Computed values

Compound  Case  Method  Remark  Separation between the projectile and its nearest Cu neighbour [Å]  Height of the topmost host atom minus that of the projectile [Å]  Projectile kinetic energy E_k [eV]
clean Cu(111) surface  one impact of a neutral 25 eV Ne atom, normal incidence, impact line 0.71 Å from one top Cu atom and 1.90 Å from another top Cu atom, slab at 0 K, at peak force on the projectile  r2SCAN molecular dynamics  the pseudopotentials make the closest collision's repulsion too low; one trajectory, not a mean  1.23  -0.86  7.93